[PBE0@PBE] Bi2Br3I3 (Cm), freestanding sheet, number of layers: 1: computed band gap = 4.15 eV
[DFT (PBEsol)] wurtzite aluminum nitride(10-10) slab, film thickness 5.4 Å: computed band gap = 2.49 eV; vs lab value: bulk AlN (P63mc): band gap 6.23 eV (300 K)